DFT results

With r2SCAN+rVV10, we obtain for ZrCl₄ on the unpassivated (111) face of bixbyite-phase Y₂O₃ (molecular adsorption, coverage 0.52 nm⁻²) (remark: not checked against measurements) an energy of adsorption, negative when adsorption is favorable of -3.91 eV. With a collision-limit estimate on r2SCAN-D4//PBE0-D3(BJ), we obtain for the gas-phase reaction ZrI4 → ZrI3 + I (remark: not checked against measurements) an upper bound on log10(k∞/s⁻¹) at 200 °C of -18.7, an upper bound on log10(k∞/s⁻¹) at 300 °C of -12.3 and an upper bound on log10(k∞/s⁻¹) at 400 °C of -7.9. With DD-RSH-CAM, we obtain for Sn on the Bi site (Sn_Bi) in Aurivillius-phase strontium bismuth tantalum oxide (Cmc2₁, No. 36) a nearest-neighbour Sn–O distance, charge state +1 of 1.97 angstrom, an off-centre displacement of the Sn atom at charge +1 of 0.46 angstrom, a nearest-neighbour Sn–O distance, charge state -1 of 2.15 angstrom and an off-centre displacement of the Sn atom at charge -1 of 0.08 angstrom. Calculations on a pair made of Ge on the In site and N on the O site (Ge_In–N_O) in bixbyite diindium trioxide (charge +3, spin 1/2, on the In site with 6 O at a mean 2.19 Å, about C1 symmetry, nucleus: In with 5 O at 2.09 to 2.17 Å, 3.03 Å from the atom with the most spin) with r2SCAN on HSE06 geometries yield an e²Qq/h of ¹¹⁵In of 310 MHz and a net spin within the atom's Voronoi cell of 0.004 electrons.